We ran r²SCAN+rVV10 on Cs2YGaI6 (space group Fm-3m) and found that its volume is 46 A^3/atom.